DFT results

| formula | symmetry | system | theory | main component Vzz of the tellurium EFG tensor [10²¹ V/m²] | Te quadrupolar asymmetry parameter ηQ |
|---|---|---|---|---|---|
| Pa5N7Te3 | P4/nmm, #129 | element: Te | DFT (r2SCAN) | 7.62 | 0.00 |